Simulation summary

Calculations on Sb4Te2Se [R-3m] (temperature: 300) with DFT-LDA yield an undoped Seebeck coefficient at 300 K on which both scattering models agree of 10 μV/K.